crystal	space group	functional	density of states within about 0.2 eV of the Fermi level [states/eV per atom]
tetragonal AlGeNi	P4/nmm	SG4	0.347